EAM (force field) predicts that CuNiCo (No. 129) has a bulk modulus of 147 GPa.